With scalar-relativistic PBE0, we obtain for an isolated neutral Co–Sb atom pair (pair energy minus the sum of the isolated-atom energies, lowest state found) (remark: not checked against measurements) an interaction energy (0.3 Å apart) of 8596.7 eV, an interaction energy (0.35 Å apart) of 5798.5 eV, an interaction energy (0.4 Å apart) of 4046.8 eV, an interaction energy (0.45 Å apart) of 2919.6 eV, an interaction energy (0.5 Å apart) of 2097.2 eV and an interaction energy (0.6 Å apart) of 1114.5 eV.
With scalar-relativistic ωB97M-V, we obtain for an isolated neutral Cr–Mo atom pair (pair energy minus the sum of the isolated-atom energies, lowest state found) (remark: not checked against measurements) an interaction energy (1.2 Å apart) of 29.78 eV, an interaction energy (1.3 Å apart) of 15.66 eV, an interaction energy (1.4 Å apart) of 7.642 eV, an interaction energy (1.5 Å apart) of 3.436 eV, an interaction energy (1.6 Å apart) of 1.259 eV and an interaction energy (1.8 Å apart) of -0.408 eV.
With scalar-relativistic Hartree-Fock, we obtain for an isolated neutral Br–Y atom pair (pair energy minus the sum of the isolated-atom energies, lowest state found) (remark: not checked against measurements) an interaction energy (2.2 Å apart) of -2.244 eV.
Calculations on an isolated neutral Cl–K atom pair (pair energy minus the sum of the isolated-atom energies, lowest state found) with scalar-relativistic LDA (remark: not checked against measurements) yield an interaction energy (0.15 Å apart) of 11243.7 eV, an interaction energy (0.2 Å apart) of 6452.0 eV, an interaction energy (0.25 Å apart) of 4110.1 eV, an interaction energy (0.3 Å apart) of 2828.4 eV, an interaction energy (0.35 Å apart) of 1949.7 eV and an interaction energy (0.4 Å apart) of 1381.5 eV.
With scalar-relativistic ωB97M-V, we obtain for an isolated pair of neutral C and Pb atoms (lowest electronic state found, relative to the separate atoms) (remark: not checked against measurements) an interaction energy (0.5 Å apart) of 808.9 eV, an interaction energy (0.6 Å apart) of 455.9 eV and an interaction energy (0.7 Å apart) of 264.7 eV.
Calculations on an isolated pair of neutral Na and Sn atoms (lowest electronic state found, relative to the separate atoms) with scalar-relativistic MP2 (remark: not checked against measurements) yield an interaction energy (2 Å apart) of 1.442 eV, an interaction energy (2.2 Å apart) of 0.018 eV and an interaction energy (2.4 Å apart) of -0.744 eV.
With scalar-relativistic ωB97M-V, we obtain for an isolated neutral B–As atom pair (pair energy minus the sum of the isolated-atom energies, lowest state found) (remark: not checked against measurements) an interaction energy (0.35 Å apart) of 972.6 eV, an interaction energy (0.4 Å apart) of 699.8 eV, an interaction energy (0.45 Å apart) of 502.7 eV, an interaction energy (0.5 Å apart) of 364.7 eV, an interaction energy (0.6 Å apart) of 201.7 eV and an interaction energy (0.7 Å apart) of 119.1 eV.
With scalar-relativistic MP2, we obtain for an isolated neutral O–W atom pair (pair energy minus the sum of the isolated-atom energies, lowest state found) (remark: not checked against measurements) an interaction energy (0.2 Å apart) of 9266.3 eV, an interaction energy (0.3 Å apart) of 3678.9 eV, an interaction energy (0.35 Å apart) of 2449.9 eV, an interaction energy (0.4 Å apart) of 1680.9 eV, an interaction energy (0.45 Å apart) of 1189.5 eV and an interaction energy (0.5 Å apart) of 861.9 eV.
With scalar-relativistic CCSD(T), we obtain for an isolated neutral Cl–Cr atom pair (pair energy minus the sum of the isolated-atom energies, lowest state found) (remark: not checked against measurements) an interaction energy (1.1 Å apart) of 44.29 eV, an interaction energy (1.2 Å apart) of 28.63 eV, an interaction energy (1.3 Å apart) of 17.93 eV, an interaction energy (1.4 Å apart) of 10.70 eV, an interaction energy (1.5 Å apart) of 5.522 eV and an interaction energy (1.6 Å apart) of 1.951 eV.
Calculations on an isolated neutral S–Ca atom pair (pair energy minus the sum of the isolated-atom energies, lowest state found) with scalar-relativistic r2SCAN (remark: not checked against measurements) yield an interaction energy (1 Å apart) of 80.07 eV, an interaction energy (1.1 Å apart) of 51.28 eV, an interaction energy (1.2 Å apart) of 33.46 eV, an interaction energy (1.3 Å apart) of 22.39 eV, an interaction energy (1.4 Å apart) of 14.68 eV and an interaction energy (1.5 Å apart) of 9.217 eV.
Calculations on an isolated pair of neutral Br and Xe atoms (lowest electronic state found, relative to the separate atoms) with scalar-relativistic ωB97M-V (remark: not checked against measurements) yield an interaction energy (0.7 Å apart) of 947.5 eV, an interaction energy (0.8 Å apart) of 578.8 eV, an interaction energy (0.9 Å apart) of 366.1 eV, an interaction energy (1 Å apart) of 241.9 eV, an interaction energy (1.1 Å apart) of 165.2 eV and an interaction energy (1.2 Å apart) of 114.9 eV.
With scalar-relativistic MP2, we obtain for an isolated neutral Cr–Sn atom pair (pair energy minus the sum of the isolated-atom energies, lowest state found) (remark: not checked against measurements) an interaction energy (0.7 Å apart) of 604.9 eV, an interaction energy (0.8 Å apart) of 369.5 eV, an interaction energy (0.9 Å apart) of 238.7 eV, an interaction energy (1 Å apart) of 158.8 eV, an interaction energy (1.1 Å apart) of 105.6 eV and an interaction energy (1.2 Å apart) of 71.27 eV.
Calculations on an isolated neutral O–Zr atom pair (pair energy minus the sum of the isolated-atom energies, lowest state found) with scalar-relativistic PBE0 (remark: not checked against measurements) yield an interaction energy (0.45 Å apart) of 896.5 eV, an interaction energy (0.5 Å apart) of 667.3 eV, an interaction energy (0.6 Å apart) of 382.8 eV, an interaction energy (0.7 Å apart) of 217.7 eV, an interaction energy (0.8 Å apart) of 121.6 eV and an interaction energy (0.9 Å apart) of 66.93 eV.
With scalar-relativistic Hartree-Fock, we obtain for an isolated neutral Ga–Re atom pair (pair energy minus the sum of the isolated-atom energies, lowest state found) (remark: not checked against measurements; lacks spin-orbit coupling, which matters here) an interaction energy (1.6 Å apart) of 14.23 eV, an interaction energy (1.8 Å apart) of 6.174 eV, an interaction energy (2 Å apart) of 2.635 eV and an interaction energy (2.2 Å apart) of 1.192 eV.
With scalar-relativistic Hartree-Fock, we obtain for an isolated neutral Ru–Sb atom pair (pair energy minus the sum of the isolated-atom energies, lowest state found) (remark: not checked against measurements) an interaction energy (0.35 Å apart) of 8676.3 eV, an interaction energy (0.4 Å apart) of 5975.0 eV, an interaction energy (0.45 Å apart) of 4307.7 eV, an interaction energy (0.5 Å apart) of 3205.6 eV, an interaction energy (0.6 Å apart) of 1840.0 eV and an interaction energy (0.7 Å apart) of 1058.4 eV.
With scalar-relativistic r2SCAN, we obtain for an isolated neutral K–Rb atom pair (pair energy minus the sum of the isolated-atom energies, lowest state found) (remark: not checked against measurements) an interaction energy (3.25 Å apart) of -0.024 eV and an interaction energy (3.5 Å apart) of -0.191 eV.
With scalar-relativistic r2SCAN, we obtain for an isolated pair of neutral N and Pb atoms (lowest electronic state found, relative to the separate atoms) (remark: not checked against measurements; lacks spin-orbit coupling, which matters here) an interaction energy (0.8 Å apart) of 183.5 eV, an interaction energy (0.9 Å apart) of 113.7 eV, an interaction energy (1 Å apart) of 71.00 eV, an interaction energy (1.1 Å apart) of 43.79 eV, an interaction energy (1.2 Å apart) of 26.21 eV and an interaction energy (1.3 Å apart) of 14.86 eV.
With scalar-relativistic ωB97M-V, we obtain for an isolated neutral Ge–Ba atom pair (pair energy minus the sum of the isolated-atom energies, lowest state found) (remark: not checked against measurements) an interaction energy (2.2 Å apart) of 0.706 eV, an interaction energy (2.4 Å apart) of -0.242 eV and an interaction energy (2.6 Å apart) of -0.772 eV.
With scalar-relativistic CCSD(T), we obtain for an isolated neutral Be–Ta atom pair (pair energy minus the sum of the isolated-atom energies, lowest state found) (remark: not checked against measurements; lacks spin-orbit coupling, which matters here) an interaction energy (0.7 Å apart) of 157.6 eV, an interaction energy (0.8 Å apart) of 96.21 eV, an interaction energy (0.9 Å apart) of 59.18 eV, an interaction energy (1 Å apart) of 36.77 eV, an interaction energy (1.1 Å apart) of 23.35 eV and an interaction energy (1.2 Å apart) of 15.34 eV.
With scalar-relativistic MP2, we obtain for an isolated pair of neutral Ru and W atoms (lowest electronic state found, relative to the separate atoms) (remark: not checked against measurements; lacks spin-orbit coupling, which matters here; far from CCSD(T), as second order isn't enough) an interaction energy (1.4 Å apart) of 19.78 eV, an interaction energy (1.5 Å apart) of 6.996 eV, an interaction energy (1.6 Å apart) of -0.894 eV and an interaction energy (1.8 Å apart) of -5.664 eV.
Calculations on an isolated pair of neutral Mg and Sc atoms (lowest electronic state found, relative to the separate atoms) with scalar-relativistic ωB97M-V (remark: not checked against measurements) yield an interaction energy (0.45 Å apart) of 815.1 eV, an interaction energy (0.5 Å apart) of 597.8 eV, an interaction energy (0.6 Å apart) of 344.8 eV, an interaction energy (0.7 Å apart) of 217.4 eV, an interaction energy (0.8 Å apart) of 147.3 eV and an interaction energy (0.9 Å apart) of 103.4 eV.
With scalar-relativistic r2SCAN, we obtain for an isolated pair of neutral Sn and Te atoms (lowest electronic state found, relative to the separate atoms) (remark: not checked against measurements) an interaction energy (0.35 Å apart) of 9508.2 eV, an interaction energy (0.4 Å apart) of 6644.4 eV, an interaction energy (0.45 Å apart) of 4827.2 eV, an interaction energy (0.5 Å apart) of 3582.0 eV, an interaction energy (0.6 Å apart) of 2029.7 eV and an interaction energy (0.7 Å apart) of 1188.7 eV.
With scalar-relativistic r2SCAN, we obtain for an isolated neutral Si–Pt atom pair (pair energy minus the sum of the isolated-atom energies, lowest state found) (remark: not checked against measurements) an interaction energy (0.25 Å apart) of 10163.6 eV, an interaction energy (0.3 Å apart) of 6501.3 eV, an interaction energy (0.35 Å apart) of 4369.8 eV, an interaction energy (0.4 Å apart) of 3041.7 eV, an interaction energy (0.45 Å apart) of 2161.1 eV and an interaction energy (0.5 Å apart) of 1561.5 eV.
Calculations on an isolated pair of neutral H and Ne atoms (lowest electronic state found, relative to the separate atoms) with scalar-relativistic r2SCAN (remark: not checked against measurements) yield an interaction energy (2 Å apart) of 0.118 eV, an interaction energy (2.2 Å apart) of 0.051 eV and an interaction energy (2.4 Å apart) of 0.018 eV.
With scalar-relativistic ωB97M-V, we obtain for an isolated pair of neutral Ag and Cd atoms (lowest electronic state found, relative to the separate atoms) (remark: not checked against measurements) an interaction energy (0.35 Å apart) of 8727.3 eV, an interaction energy (0.4 Å apart) of 6008.7 eV, an interaction energy (0.45 Å apart) of 4332.4 eV, an interaction energy (0.5 Å apart) of 3221.2 eV, an interaction energy (0.6 Å apart) of 1839.2 eV and an interaction energy (0.7 Å apart) of 1051.2 eV.
With scalar-relativistic r2SCAN, we obtain for an isolated neutral Ar–Ca atom pair (pair energy minus the sum of the isolated-atom energies, lowest state found) (remark: not checked against measurements) an interaction energy (3 Å apart) of 0.235 eV, an interaction energy (3.25 Å apart) of 0.158 eV, an interaction energy (3.5 Å apart) of 0.104 eV, an interaction energy (3.75 Å apart) of 0.064 eV and an interaction energy (4 Å apart) of 0.036 eV.
With scalar-relativistic LDA, we obtain for an isolated neutral Zn–Kr atom pair (pair energy minus the sum of the isolated-atom energies, lowest state found) (remark: not checked against measurements) an interaction energy (3.25 Å apart) of -0.036 eV and an interaction energy (3.5 Å apart) of -0.051 eV.
Calculations on an isolated pair of neutral Ca and Rh atoms (lowest electronic state found, relative to the separate atoms) with scalar-relativistic MP2 (remark: not checked against measurements; far from CCSD(T), as second order isn't enough) yield an interaction energy (1.4 Å apart) of 11.83 eV, an interaction energy (1.5 Å apart) of 5.197 eV and an interaction energy (1.6 Å apart) of 1.331 eV.
With scalar-relativistic PBE0, we obtain for an isolated neutral Cu–Ag atom pair (pair energy minus the sum of the isolated-atom energies, lowest state found) (remark: not checked against measurements) an interaction energy (2.2 Å apart) of -1.529 eV.
Calculations on an isolated neutral Zr–I atom pair (pair energy minus the sum of the isolated-atom energies, lowest state found) with scalar-relativistic ωB97M-V (remark: not checked against measurements) yield an interaction energy (0.35 Å apart) of 8305.0 eV, an interaction energy (0.4 Å apart) of 5695.5 eV, an interaction energy (0.45 Å apart) of 4080.8 eV, an interaction energy (0.5 Å apart) of 3036.0 eV, an interaction energy (0.6 Å apart) of 1758.4 eV and an interaction energy (0.7 Å apart) of 1032.1 eV.
Calculations on an isolated neutral K–I atom pair (pair energy minus the sum of the isolated-atom energies, lowest state found) with scalar-relativistic MP2 (remark: not checked against measurements) yield an interaction energy (0.4 Å apart) of 3231.9 eV, an interaction energy (0.45 Å apart) of 2358.2 eV, an interaction energy (0.5 Å apart) of 1773.9 eV, an interaction energy (0.6 Å apart) of 1030.6 eV, an interaction energy (0.7 Å apart) of 620.3 eV and an interaction energy (0.8 Å apart) of 398.9 eV.
With scalar-relativistic LDA, we obtain for an isolated neutral Si–Hf atom pair (pair energy minus the sum of the isolated-atom energies, lowest state found) (remark: not checked against measurements) an interaction energy (0.25 Å apart) of 9467.0 eV, an interaction energy (0.3 Å apart) of 5995.2 eV, an interaction energy (0.35 Å apart) of 3994.7 eV, an interaction energy (0.4 Å apart) of 2773.6 eV, an interaction energy (0.45 Å apart) of 1976.6 eV and an interaction energy (0.5 Å apart) of 1428.1 eV.